Simulation summary

formula  symmetry  system  method  remark  result
diamond (carbon)  -  neutral hydrogen interstitial defect (H_i), 54-atom host supercell, chemical potentials taken from the elemental phases  DFT (LDA)  doubtful: it includes the strain energy of another functional's geometry  defect formation enthalpy ΔHf 4.74 eV
Au5Ni4 intermetallic  I4/mmm, no. 139  -  DFT (PBEsol)  -  ΔHf 0.09 eV/atom
AuCuSi  F-43m  -  DFT (PBEsol)  -  ΔHf -0.02 eV/atom
BaIrGa2 intermetallic  P6_3/mmc, no. 194  -  DFT (r2SCAN)  -  V/N 23.7 Å³/atom
AuAg3 intermetallic  C2/m, no. 12  (010)-oriented surface, 5.7 Å thick film  DFT (LDA)  -  work function φ 4.45 eV
Gd2Ir2O7  Fd-3m  neutral O interstitial, 44-atom cell  DFT (PBEsol)  -  DOS within ~0.4 eV of EF 0.418 states/eV per atom; spin polarization near EF 1.38 %; net spin magnetisation per cell 55.91 Bohr magnetons; maximum local spin moment 6.843 Bohr magnetons
TiNb2Mo4Al intermetallic  R-3m, no. 166  -  PET-OMat-S (machine-learned potential)  -  ΔHf -0.06 eV/atom
Ti4In3  P63/m  -  DFT (r2SCAN)  -  V/N 19.0 Å³/atom
V8Mo  I4/mmm  (100) surface, 8.9 Å film  DFT (PBEsol)  -  work function φ 3.86 eV
ordered NiGa0.8Al0.2  P4/mmm, no. 123  (110)-oriented surface, 8.2 Å thick film  r2SCAN+rVV10  -  work function φ 4.90 eV
MgAgCl3 (magnesium silver chloride)  R-3, no. 148  (11-20)-oriented surface, 13.0 Å thick film  r2SCAN+D4  -  CBM depth below vacuum 3.81 eV
cesium nonachlorodibismuthate  P321, no. 150  lead-on-bismuth substitution (Pb_Bi), site fraction 1/4  DFT (PBEsol)  -  net spin magnetisation per cell 0.998 Bohr magnetons; maximum local spin moment 0.172 Bohr magnetons